Task: estimate the HSE06 on r2SCAN+rVV10 geometries result for a superlattice of alternating (110) layers of perovskite BaTiO3 and CaTiO3 (period of 1 + 1 cation planes, relaxed to zero stress) (remark: not checked against measurements; functionals give different forms of the perovskite cell).
Answer: ΔE vs. 0.5 BaTiO3 (perovskite) + 0.5 CaTiO3 (perovskite) 122.0 meV per formula unit